First-principles data

compound; space group; system; theory; remark; result
Ru6Cu2IrCo6; Cm; +1.6% uniaxial strain along [001], other dimensions held; HSE06; not the ground state; net magnetic moment 1.43 μB per atom
CoNi2Cu3Al6; Pm, no. 6; +1.5% biaxial strain in the (001) plane; r2SCAN; doubtful; volume 12.4 Å³ per atom
CaPdPO6; P312, no. 149; -; TM; -; formation energy -1.72 eV per atom
OsSe2Br12; C2/m, no. 12; -; HSE12s; -; net magnetic moment 0.13 μB per atom
SnPtSe4; C2/m; -; PET-MAD-S 1.6 (machine-learned potential); doubtful: it includes the strain energy of another functional's geometry; formation energy -0.43 eV per atom
Sr3Au2Fe2O5Se2; I4/mmm; -; PBEsol; -; formation energy -1.59 eV per atom
ScPd2Ni; P4/mmm, no. 123; spins alternating (001) planes; BEEF-vdW; -; net magnetic moment 0.00 μB per atom
CuInGeS4; I-4, no. 82; -; PBEsol; -; "shear modulus (Hill average) 21.70 GPa; Young's modulus (Hill average) 55.36 GPa; elastic constant C11 59.74 GPa; elastic constant C12 24.09 GPa; elastic constant C13 36.18 GPa"
cobalt digermanide (CoGe2); Cmce, no. 64; +2% uniaxial strain along [100], other dimensions held; PBEsol; -; "density of states within about 0.4 eV of the Fermi level 0.462 states/eV per atom; energy relative to the unstrained cell 4.041 meV/atom; uniaxial stress, positive in tension 4.695 GPa"
C20H10I8O4; P-1; -; rVV10; -; "density 3.264 g/cm³; mean distance to the nearest neighbour 1.389 Å; lattice constant a 5.428 Å; lattice constant b 7.039 Å; lattice constant c 18.27 Å; mean distance from the I site to its first shell of neighbours 2.131 Å"
CrRh5; P4/mmm, no. 123; +2.4% uniaxial strain along [100], other dimensions held; MS-B86bl; -; "density of states within about 0.2 eV of the Fermi level 1.099 states/eV per atom; energy relative to the unstrained cell 12.15 meV/atom; uniaxial stress, positive in tension 12.17 GPa"
Pb3Nb2SnO9; P-3m1, no. 164; -; HSE06; -; formation energy -1.72 eV per atom
RuZn7; Fm-3m, no. 225; +2% uniaxial strain along [001], other dimensions held; PBEsol; -; "density of states within about 0.2 eV of the Fermi level 0.489 states/eV per atom; uniaxial stress, positive in tension 3.486 GPa"
SrAuS2; R-3m; -; HSE06; doubtful: the cell's symmetry or starting geometry may have kept it from a lower structure; formation energy -0.84 eV per atom
Ba2RuN2; I4/mmm, no. 139; -; PET-OMat-S (machine-learned potential); -; "elastic constant C44 15.77 GPa; Poisson's ratio (Hill average) 0.305; longitudinal speed of sound in a polycrystal 3.829 km/s; transverse speed of sound in a polycrystal 2.027 km/s; elastic Debye temperature 236.7 K"
Na2ZrSeO6; R-3, no. 148; +2% biaxial strain in the (0001) plane; HSE06; -; volume 11.3 Å³ per atom